Computed values

compound & space group & theory & result \\
\hline
Pb2P3O10 & Cm & r²SCAN & 2p-projected electron count per O site in the occupied bands 5.0; occupied O 2p band centre relative to E$_{F}$ -3.12 eV \\
K$_{4}$GaBr$_{7}$ & C2 & r²SCAN+rVV10 & 3p-projected electron count per K site in the occupied bands 6.0; mean energy of the filled potassium 3p states measured from the valence band edge -12.03 eV; 4s-projected electron count per Ga site in the occupied bands 1.0; mean energy of the filled gallium 4s states measured from the valence band edge -7.09 eV; 4p-projected electron count per Ga site in the occupied bands 1.6; 4p-projected electron count per Br site in the occupied bands 5.6 \\
Cs$_{8}$O$_{3}$Br$_{2}$ & C2/m & r²SCAN+rVV10 & 5p-projected electron count per Cs site in the occupied bands 5.9; mean energy of the filled cesium 5p states measured from the valence band edge -8.67 eV; 2p-projected electron count per O site in the occupied bands 5.4; mean energy of the filled oxygen 2p states measured from the valence band edge -0.28 eV; 4p-projected electron count per Br site in the occupied bands 5.8; mean energy of the filled bromine 4p states measured from the valence band edge -3.24 eV \\
RbGdAgTe$_{3}$ & Cmcm & r²SCAN+rVV10 & 4p-projected electron count per Rb site in the occupied bands 6.0; occupied Rb 4p band centre relative to E$_{F}$ -10.84 eV; 4d-projected electron count per Ag site in the occupied bands 9.8; occupied Ag 4d band centre relative to E$_{F}$ -4.05 eV; 5d-projected electron count per Gd site in the occupied bands 2.0; 4f-projected electron count per Gd site in the occupied bands 7.1 \\